Computed values

With DFT-PBEsol, we obtain for polar orthorhombic (Pca21) ZrO2 with Sc on 6.25% of the cation sites and compensating vacancies on 1.56% of the O sites ((111) film at -2% biaxial strain, one quasi-random Zr30Sc2O63 cell, uniform polarization reversal through the tetragonal structure) (remark: not checked against measurements) an energy of the reversed state relative to the start, with the dopants left in place of 0.7 meV per formula unit and a spontaneous polarization (half the charge switched along c) of 53.2 μC/cm².

Calculations on Ge-substituted Pca2₁ Hf0.5Zr0.5O2, 3.12% of cation sites (zero external stress, one special quasi-random Zr16Hf15GeO64 cell, domain-wall-free switching with interchange of the spacer and polar layers) with DFT-PBEsol (remark: not checked against measurements) yield an energy of the reversed state relative to the start, with the dopants left in place of 0.0 meV per formula unit and a spontaneous polarization (half the charge switched along c) of 50.6 μC/cm².

Calculations on Pca2₁ ZrO2 with 3.12% Mg on cation sites, compensated by vacancies on 1.56% of O sites ((001)-oriented film at +2% epitaxial strain, biaxial, one Zr31MgO63 special quasirandom structure, uniform switching in which polar layers become spacers and vice versa) with r2SCAN+rVV10 (remark: not checked against measurements) yield an energy of the reversed state relative to the start, with the dopants left in place of 12.4 meV per formula unit and a spontaneous polarization (half the charge switched along c) of 41.8 μC/cm².

Calculations on polar orthorhombic (Pca21) Hf0.5Zr0.5O2 with Si on 3.12% of the cation sites (stress-free, one quasi-random Zr16Hf15SiO64 cell, uniform polarization reversal with the polar and spacer layers swapping roles) with DFT-PBEsol (remark: not checked against measurements) yield an energy of the reversed state relative to the start, with the dopants left in place of 0.2 meV per formula unit and a spontaneous polarization (half the charge switched along c) of 50.8 μC/cm².

With DFT-PBEsol, we obtain for Pca2₁ Hf0.5Zr0.5O2 with 6.25% La on cation sites, compensated by vacancies on 1.56% of O sites ((001)-oriented film at 0% epitaxial strain, biaxial, one Hf15Zr15La2O63 special quasirandom structure, uniform switching in which polar layers become spacers and vice versa) (remark: not checked against measurements) an energy of the reversed state relative to the start, with the dopants left in place of 26.0 meV per formula unit and a spontaneous polarization (half the charge switched along c) of 42.3 μC/cm².

Calculations on Pca2₁ ZrO2 with 6.25% Gd on cation sites, compensated by vacancies on 1.56% of O sites (uniform switching through the tetragonal structure, (001) film, ε_biax = +2%, one quasirandom Zr30Gd2O63 cell) with DFT-PBEsol (remark: not checked against measurements; the tetragonal structure is no minimum here, so the path may pass by others) yield an energy of the reversed state relative to the start, with the dopants left in place of 11.6 meV per formula unit and a spontaneous polarization (half the charge switched along c) of 42.4 μC/cm².

With DFT (LDA), we obtain for polar orthorhombic (Pca21) HfO2 with Fe on 6.25% of the cation sites and compensating vacancies on 1.56% of the O sites (stress-free, one quasi-random Hf30Fe2O63 cell, uniform polarization reversal with the polar and spacer layers swapping roles) (remark: not checked against measurements) an energy of the reversed state relative to the start, with the dopants left in place of 13.4 meV per formula unit and a spontaneous polarization (half the charge switched along c) of 52.8 μC/cm².

Calculations on polar orthorhombic (Pca21) Hf0.5Zr0.5O2 with Ge on 6.25% of the cation sites (stress-free, one quasi-random Hf15Zr15Ge2O64 cell, uniform polarization reversal with the polar and spacer layers swapping roles) with DFT (LDA) (remark: not checked against measurements) yield an energy of the reversed state relative to the start, with the dopants left in place of 0.0 meV per formula unit and a spontaneous polarization (half the charge switched along c) of 48.6 μC/cm².